First-principles data

With phonons alone in r2SCAN, at 300 K, we obtain for Cd3InO4 (space group I-42m) an electron MFP at 300 K (r²SCAN, incl. SOC correction if any) of 19.1 nm and an intrinsic (phonon-limited) resistivity ρ at 300 K of 17.58 μΩ cm. Calculations on L12 YPt3 (space group Pm-3m, cubic) with the Boltzmann equation for a metal (on r2SCAN's electron-phonon coupling, with PBEsol's spin-orbit correction) yield an electron MFP at 300 K (r²SCAN, incl. SOC correction if any) of 9.2 nm, a phonon-limited electrical resistivity at 300 K (r2SCAN, including any spin-orbit correction) of 17.54 μΩ cm, an electrical resistivity of a square nanowire 8 nm wide at 300 K (r2SCAN, with any SOC correction) of 29.2 μΩ cm, an electron Drude lifetime τD at T = 300 K from r2SCAN, with spin–orbit correction if any of 13.3 fs, a r2SCAN electrical resistivity anisotropy ratio (max/min, including any SOC correction) of 1.00 and an electrical resistivity due to phonon scattering at 300 K in the direction of highest conductivity (r²SCAN plus any spin-orbit coupling correction) of 17.54 μΩ cm. With the Boltzmann equation for a metal (on r2SCAN's electron-phonon coupling, with PBEsol's spin-orbit correction), we obtain for Ga5 Pa1 Pd1 (space group P4/mmm, tetragonal) an electron MFP at 300 K (r²SCAN, incl. SOC correction if any) of 11.4 nm, an intrinsic (phonon-limited) resistivity ρ at 300 K of 20.25 μΩ cm, an electrical resistivity of a square nanowire 8 nm wide at 300 K (r2SCAN, with any SOC correction) of 29.5 μΩ cm, an electron Drude lifetime τD at T = 300 K from r2SCAN, with spin–orbit correction if any of 19.7 fs, a r2SCAN electrical resistivity anisotropy ratio (max/min, including any SOC correction) of 3.09 and an electrical resistivity due to phonon scattering at 300 K in the direction of highest conductivity (r²SCAN plus any spin-orbit coupling correction) of 15.68 μΩ cm. Calculations on As1 Sc5 Se4 (space group Immm, orthorhombic) with phonons alone in r2SCAN, at 300 K yield an electron MFP at 300 K (r²SCAN, incl. SOC correction if any) of 3.3 nm and a phonon-limited electrical resistivity at 300 K (r2SCAN, including any spin-orbit correction) of 36.45 μΩ cm. With phonons alone in r2SCAN, at 300 K, we obtain for Rh1 Zn4 (space group I4/m, tetragonal) an electron MFP at 300 K (r²SCAN, incl. SOC correction if any) of 7.5 nm and a phonon-limited electrical resistivity at 300 K (r2SCAN, including any spin-orbit correction) of 16.12 μΩ cm. With phonons alone in r2SCAN, at 300 K, we obtain for EuGe2-type BaSi2 an electron MFP at 300 K (r²SCAN, incl. SOC correction if any) of 9.1 nm and an intrinsic (phonon-limited) resistivity ρ at 300 K of 32.03 μΩ cm. With phonons alone in r2SCAN, at 300 K, we obtain for N3 Y2 Zr2 (space group C2/m, monoclinic) an electron MFP at 300 K (r²SCAN, incl. SOC correction if any) of 5.7 nm and an intrinsic (phonon-limited) resistivity ρ at 300 K of 52.63 μΩ cm. Calculations on Rh6 Si4 Tm1 (space group P-6m2, hexagonal) with phonons alone in r2SCAN, at 300 K yield an electron MFP at 300 K (r²SCAN, incl. SOC correction if any) of 9.4 nm and an intrinsic (phonon-limited) resistivity ρ at 300 K of 24.17 μΩ cm. Calculations on Ga1 N1 Ti3 (space group Cmcm, orthorhombic) with phonons alone in r2SCAN, at 300 K yield an electron MFP at 300 K (r²SCAN, incl. SOC correction if any) of 4.6 nm and a phonon-limited electrical resistivity at 300 K (r2SCAN, including any spin-orbit correction) of 30.13 μΩ cm. Calculations on Ga1 Mg3 (space group Pm-3m, cubic) with phonons alone in r2SCAN, at 300 K yield an electron MFP at 300 K (r²SCAN, incl. SOC correction if any) of 12.1 nm and a phonon-limited electrical resistivity at 300 K (r2SCAN, including any spin-orbit correction) of 8.10 μΩ cm. With the Boltzmann equation for a metal (on r2SCAN's electron-phonon coupling, with PBEsol's spin-orbit correction), we obtain for L12 TiIr3 an electron MFP at 300 K (r²SCAN, incl. SOC correction if any) of 7.2 nm, a phonon-limited electrical resistivity at 300 K (r2SCAN, including any spin-orbit correction) of 14.54 μΩ cm, an electrical resistivity of a square nanowire 8 nm wide at 300 K (r2SCAN, with any SOC correction) of 25.8 μΩ cm, an electron Drude lifetime τD at T = 300 K from r2SCAN, with spin–orbit correction if any of 11.0 fs, a r2SCAN electrical resistivity anisotropy ratio (max/min, including any SOC correction) of 1.00 and an electrical resistivity due to phonon scattering at 300 K in the direction of highest conductivity (r²SCAN plus any spin-orbit coupling correction) of 14.54 μΩ cm. With the Boltzmann equation for a metal (on r2SCAN's electron-phonon coupling, with PBEsol's spin-orbit correction), we obtain for TiTaNi6 (space group P-6m2) an electron MFP at 300 K (r²SCAN, incl. SOC correction if any) of 9.4 nm, a phonon-limited electrical resistivity at 300 K (r2SCAN, including any spin-orbit correction) of 27.48 μΩ cm, an electrical resistivity of a square nanowire 8 nm wide at 300 K (r2SCAN, with any SOC correction) of 25.9 μΩ cm, an electron momentum relaxation time at 300 K (Drude model) of 20.0 fs, a r2SCAN electrical resistivity anisotropy ratio (max/min, including any SOC correction) of 2.41 and an electrical resistivity due to phonon scattering at 300 K in the direction of highest conductivity (r²SCAN plus any spin-orbit coupling correction) of 16.77 μΩ cm.